Simulation summary

An osmium-on-titanium substitution (OsTi) in rutile titanium(IV) oxide (P42/mnm) (charge 0, spin 1, about D2h symmetry, nucleus: O with 3 Ti at 1.94 to 1.98 Å, 4.59 Å from the atom with the most spin, mean of 8 alike) was studied in r2SCAN on HSE06 geometries, where its oxygen-17 quadrupole coupling constant (QCC) equals 1.38 MHz and its spin-up minus spin-down electron count in the atom's Voronoi cell equals 0.003 electrons. Zn on Al's site next to interstitial H in alpha-Al2O3 (R-3c) (charge +2, spin 1, about C1 symmetry, nucleus: O with 3 Al at 1.88 to 2.00 Å, 2.72 Å from the atom with the most spin) was studied in r2SCAN on HSE06 geometries, where its oxygen-17 quadrupole coupling constant (QCC) equals -10.6 MHz and its spin-up minus spin-down electron count in the atom's Voronoi cell equals 0.682 electrons. The carbon-fluorine pair (CO–FO) in ordered Hf0.5Zr0.5O2 (Pc) (polar orthorhombic phase, Hf and Zr in alternate (001) planes, charge 0, spin 1/2, on the O site with 1 Hf and 2 Zr at a mean 2.11 Å and the O site with 2 Hf and 2 Zr at a mean 2.19 Å, about C1 symmetry, nucleus: O with 2 Zr at 2.00 to 2.19 Å and 1 Hf at 2.16 Å, 2.81 Å from the atom with the most spin) was studied in r2SCAN on HSE06 geometries (remark: this charge is never the stable one), where its oxygen-17 quadrupole coupling constant (QCC) equals 1.40 MHz and its spin-up minus spin-down electron count in the atom's Voronoi cell equals 0.020 electrons. Within DD-PBE0 on HSE06 geometries, interstitial C in beta-Ga2O3 (C2/m) (charge +1, spin 1/2, about C1 symmetry, nucleus: O with 1 C at 1.40 Å and 2 Ga at 1.93 to 2.10 Å, 1.4 Å from the atom with the most spin) (remark: this charge is never the stable one; the sign means little, as η is near 1) is found to have an oxygen-17 quadrupole coupling constant (QCC) of -6.94 MHz. Within r2SCAN on HSE06 geometries, the scandium-hydrogen pair (Sc_{Hf}–H_{i}) in baddeleyite-type hafnium dioxide (charge -1, spin 1/2, about C1 symmetry, nucleus: O with 1 H at 0.99 Å, 1 Sc at 2.12 Å and 2 Hf at 2.19 to 2.21 Å, 2.19 Å from the atom with the most spin) (remark: this charge is never the stable one) is found to have an oxygen-17 quadrupole coupling constant (QCC) of -6.17 MHz and a spin-up minus spin-down electron count in the atom's Voronoi cell of 0.053 electrons. Within r2SCAN on HSE06 geometries, Li on Mg's site in MgO (Fm-3m) (charge +1, spin 1, about Cs symmetry, nucleus: O with 5 Mg at 2.12 to 2.23 Å and 1 Li at 2.31 Å, with the most spin, mean of 2 alike) (remark: HSE06, which gave the structure, may spread the hole too far) is found to have an oxygen-17 quadrupole coupling constant (QCC) of -7.63 MHz and a spin-up minus spin-down electron count in the atom's Voronoi cell of 0.438 electrons. Hf on Si's site next to Hf on Si's site in alpha-quartz SiO2 (P3221) (charge -1, spin 1/2, about C1 symmetry, nucleus: O with 2 Hf at 1.93 to 1.97 Å, 1.97 Å from the atom with the most spin) was studied in r2SCAN on HSE06 geometries (remark: the sign means little, as η is near 1), where its oxygen-17 quadrupole coupling constant (QCC) equals 1.43 MHz. A vanadium-on-zirconium substitution in m-zirconium oxide (charge 0, spin 1/2, about C1 symmetry, nucleus: O with 1 V at 1.87 Å and 2 Zr at 2.09 to 2.18 Å, 1.87 Å from the atom with the most spin) was studied in r2SCAN on HSE06 geometries, where its oxygen-17 quadrupole coupling constant (QCC) equals -2.18 MHz and its spin-up minus spin-down electron count in the atom's Voronoi cell equals 0.014 electrons.